| Formula | Symmetry | Theory | Shear modulus G [GPa] | E-modulus [GPa] |
|---|---|---|---|---|
| CuCd2InS4 | Pmn21 | r2SCAN | 21 | 57 |
| KNaS2 | P63/mmc | r²SCAN+rVV10 | 14 | 35 |